Calculated properties

compound  space group  theory  remark  result
Be2 Cl5 Cs1  C2  GGA-PBEsol  -  VRH shear modulus G 8.50 GPa; Young's modulus (Voigt–Reuss–Hill average) 20.69 GPa; Poisson's ratio (Voigt–Reuss–Hill average) 0.217; longitudinal sound speed in the polycrystalline material 2.945 km/s; aggregate shear-wave velocity V_S 1.770 km/s; elastic Debye temperature θ_D 199.1 K
C5 Cr1 Mo1 Si3  R3m  PET-OMat-S (machine-learned potential)  -  VRH shear modulus G 92.33 GPa; Young's modulus (Voigt–Reuss–Hill average) 238.1 GPa; elastic tensor component C11 332.3 GPa; elastic tensor component C12 114.6 GPa; elastic tensor component C13 105.2 GPa; elastic tensor component C33 381.0 GPa
At6 Cs4 K1 Na1  C2/m  PET-MAD-S 1.6 (machine-learned potential)  doubtful: it relaxed to a cell whose proportions differ from the given one's by over 8%  VRH shear modulus G 4.16 GPa; Young's modulus (Voigt–Reuss–Hill average) 10.93 GPa; maximum phonon frequency at Γ (simulation cell) 136.2 cm^-1; ΔE_mix vs. P-3m1 Cs2KAt3 and P-3m1 Cs2NaAt3 -1.386 meV/atom; Poisson's ratio (Voigt–Reuss–Hill average) 0.315; longitudinal sound speed in the polycrystalline material 1.832 km/s
Ga1 In3 N6 Sc2  P3m1  GGA-PBEsol  -  VRH shear modulus G 104.9 GPa; Young's modulus (Voigt–Reuss–Hill average) 267.1 GPa; elastic tensor component C11 362.9 GPa; elastic tensor component C12 131.7 GPa; elastic tensor component C13 100.3 GPa
In2 Sc3 Ti3  Amm2  PET-OMat-S (machine-learned potential)  -  VRH shear modulus G 33.93 GPa; Young's modulus (Voigt–Reuss–Hill average) 87.92 GPa; Poisson's ratio (Voigt–Reuss–Hill average) 0.296; longitudinal sound speed in the polycrystalline material 4.782 km/s; aggregate shear-wave velocity V_S 2.576 km/s; elastic Debye temperature θ_D 312.2 K
zincblende tin monocarbide  -  GGA-PBEsol  -  VRH shear modulus G 87.99 GPa; Young's modulus (Voigt–Reuss–Hill average) 216.8 GPa; maximum phonon frequency at Γ (simulation cell) 629.9 cm^-1; enthalpy of mixing ΔH_mix with respect to pure Fd-3m carbon and Fd-3m tin 752.0 meV/atom; Poisson's ratio (Voigt–Reuss–Hill average) 0.232; longitudinal sound speed in the polycrystalline material 6.085 km/s
In1 N2 Sc1  C2/m  MACE-MPA-0 (machine-learned potential)  -  VRH shear modulus G 104.6 GPa; Young's modulus (Voigt–Reuss–Hill average) 260.9 GPa; Poisson's ratio (Voigt–Reuss–Hill average) 0.247; longitudinal sound speed in the polycrystalline material 6.983 km/s; aggregate shear-wave velocity V_S 4.047 km/s; elastic Debye temperature θ_D 580.8 K
Zn2SnSe4  P-42m  PET-MAD-S 1.6 (machine-learned potential)  -  VRH shear modulus G 24.58 GPa; Young's modulus (Voigt–Reuss–Hill average) 61.68 GPa; elastic tensor component C11 61.30 GPa; elastic tensor component C12 27.47 GPa; elastic tensor component C13 34.27 GPa; elastic tensor component C33 63.95 GPa
TiRu2PtAl2  Cmmm  PET-OMat-S (machine-learned potential)  -  VRH shear modulus G 104.5 GPa; Young's modulus (Voigt–Reuss–Hill average) 267.6 GPa; Poisson's ratio (Voigt–Reuss–Hill average) 0.280; longitudinal sound speed in the polycrystalline material 5.930 km/s; aggregate shear-wave velocity V_S 3.277 km/s; elastic Debye temperature θ_D 449.0 K
Mn1 Mo2 Re1  F-43m  MACE-MPA-0 (machine-learned potential)  not the ground state  VRH shear modulus G 108.4 GPa; Young's modulus (Voigt–Reuss–Hill average) 283.5 GPa; elastic tensor component C11 362.4 GPa; elastic tensor component C12 187.1 GPa; elastic tensor component C44 125.0 GPa; Poisson's ratio (Voigt–Reuss–Hill average) 0.307
Ba3Zn2Sb4  C2/m  HSE  -  VRH shear modulus G 20.53 GPa; Young's modulus (Voigt–Reuss–Hill average) 51.37 GPa; Poisson's ratio (Voigt–Reuss–Hill average) 0.251; longitudinal sound speed in the polycrystalline material 3.310 km/s; aggregate shear-wave velocity V_S 1.909 km/s; elastic Debye temperature θ_D 195.3 K
As1 Cl1 Se1  P21/m  rVV10  -  VRH shear modulus G 13.68 GPa; Young's modulus (Voigt–Reuss–Hill average) 35.21 GPa; Poisson's ratio (Voigt–Reuss–Hill average) 0.287
Rh3 Ru1  I4/mmm  PET-MAD-S 1.6 (machine-learned potential)  -  VRH shear modulus G 158.4 GPa; Young's modulus (Voigt–Reuss–Hill average) 393.6 GPa; elastic tensor component C11 408.6 GPa; elastic tensor component C12 173.9 GPa; elastic tensor component C13 178.9 GPa; elastic tensor component C33 410.9 GPa
C2 Ge1 Mo4 Zn1  P-6m2  PET-OMAD-S (machine-learned potential)  -  VRH shear modulus G 84.89 GPa; Young's modulus (Voigt–Reuss–Hill average) 221.1 GPa; elastic tensor component C11 281.8 GPa; elastic tensor component C12 123.7 GPa; elastic tensor component C13 150.5 GPa; elastic tensor component C33 265.8 GPa
Al1 Lu1 O6 Y2  R-3  GGA-PBEsol  -  VRH shear modulus G 74.70 GPa; Young's modulus (Voigt–Reuss–Hill average) 191.1 GPa; elastic tensor component C11 326.4 GPa; elastic tensor component C12 127.9 GPa; elastic tensor component C13 54.19 GPa
Ba1 Cd1 Sb2 Sr1  Cmc21  MACE-MPA-0 (machine-learned potential)  -  VRH shear modulus G 17.56 GPa; Young's modulus (Voigt–Reuss–Hill average) 43.97 GPa; Poisson's ratio (Voigt–Reuss–Hill average) 0.252; longitudinal sound speed in the polycrystalline material 3.132 km/s; aggregate shear-wave velocity V_S 1.803 km/s; elastic Debye temperature θ_D 181.0 K
CsCl-type IrGa  -  r²SCAN  -  VRH shear modulus G 54.78 GPa; Young's modulus (Voigt–Reuss–Hill average) 153.0 GPa; elastic tensor component C11 295.3 GPa; elastic tensor component C12 221.5 GPa; elastic tensor component C44 71.38 GPa; Poisson's ratio (Voigt–Reuss–Hill average) 0.396
Hf3 Mo1 Ru2  P4/mmm  HSE12s  -  VRH shear modulus G 81.31 GPa; Young's modulus (Voigt–Reuss–Hill average) 214.6 GPa; elastic tensor component C11 312.9 GPa; elastic tensor component C12 177.6 GPa; elastic tensor component C13 114.2 GPa; elastic tensor component C33 349.6 GPa
Cu2CdSiSe2Te2  C2  SevenNet-0+D3(BJ) (machine-learned potential)  -  VRH shear modulus G 11.16 GPa; Young's modulus (Voigt–Reuss–Hill average) 31.45 GPa; Poisson's ratio (Voigt–Reuss–Hill average) 0.408; longitudinal sound speed in the polycrystalline material 3.534 km/s; aggregate shear-wave velocity V_S 1.391 km/s; elastic Debye temperature θ_D 161.6 K
Cd2 Ga6 Hf3 Zn1  C2/m  PET-OMat-S (machine-learned potential)  -  VRH shear modulus G 42.37 GPa; Young's modulus (Voigt–Reuss–Hill average) 110.2 GPa; maximum phonon frequency at Γ (simulation cell) 191.1 cm^-1; ΔE_mix vs. P4/mmm HfZnGa2 and P4/mmm HfCdGa2 6.965 meV/atom; Poisson's ratio (Voigt–Reuss–Hill average) 0.301; longitudinal sound speed in the polycrystalline material 3.938 km/s
Ga1 Ir2 Sc3  P4/mmm  HSE  -  VRH shear modulus G 72.18 GPa; Young's modulus (Voigt–Reuss–Hill average) 183.9 GPa; elastic tensor component C11 206.6 GPa; elastic tensor component C12 116.6 GPa; elastic tensor component C13 98.22 GPa; elastic tensor component C33 185.6 GPa
Ca4SnP  P4/mmm  PET-MAD-S 1.6 (machine-learned potential)  -  VRH shear modulus G 18.16 GPa; Young's modulus (Voigt–Reuss–Hill average) 46.64 GPa; elastic tensor component C11 61.05 GPa; elastic tensor component C12 30.12 GPa; elastic tensor component C13 16.24 GPa; elastic tensor component C33 76.38 GPa
Sn2 Y1 Zn1  P4/mmm  MACE-MPA-0 (machine-learned potential)  -  VRH shear modulus G 27.31 GPa; Young's modulus (Voigt–Reuss–Hill average) 71.10 GPa; elastic tensor component C11 82.25 GPa; elastic tensor component C12 46.44 GPa; elastic tensor component C13 47.33 GPa; elastic tensor component C33 91.74 GPa
ZnCdAl2I8  P1  SevenNet-l3i5+D3(BJ) (machine-learned potential)  -  VRH shear modulus G 6.33 GPa; Young's modulus (Voigt–Reuss–Hill average) 15.74 GPa; Poisson's ratio (Voigt–Reuss–Hill average) 0.244